First-principles data

Q: What does r²SCAN give for rhombohedral GaAg₂PdY₄ (R3̄m, No. 166)?
A: The occupation n_4d per Y atom is 2.1, the occupied Y 4d band center relative to the Fermi level is -2.13 eV, the occupation n_4d per Pd atom is 9.3, the occupied Pd 4d band center relative to the Fermi level is -3.34 eV, the occupation n_4d per Ag atom is 9.7 and the occupied Ag 4d band center relative to the Fermi level is -5.40 eV.

Q: What does r2SCAN+rVV10 give for cubic La₆SrTe₈ (Fm3̄m, No. 225)?
A: The occupation n_5d per La atom is 2.1, the occupation n_4f per La atom is 0.2, the occupied La 4f band center relative to the Fermi level is -2.32 eV, the occupation n_5s per Te atom is 1.6, the occupied Te 5s band center relative to the Fermi level is -11.79 eV and the occupation n_5p per Te atom is 4.5.

Task: estimate the r²SCAN result for monoclinic Zn₃Au₂Y₂ (C2/m, No. 12).
Answer: occupation n_4d per Y atom 2.4, occupied Y 4d band center relative to the Fermi level -2.33 eV, occupation n_5d per Au atom 9.6, occupied Au 5d band center relative to the Fermi level -5.12 eV, occupation n_3d per Zn atom 10 and occupied Zn 3d band center relative to the Fermi level -7.51 eV

Q: What does r2SCAN+rVV10 give for monoclinic Ga₂GeBr₈ (C2/m, No. 12)?
A: The occupation n_4s per Ga atom is 1.0, the normalized first moment of the occupied Ga 4s projected density of states about the VBM is -7.60 eV, the occupation n_4p per Ga atom is 1.6, the occupation n_4s per Ge atom is 2.0, the normalized first moment of the occupied Ge 4s projected density of states about the VBM is -5.99 eV and the occupation n_4p per Ge atom is 1.6.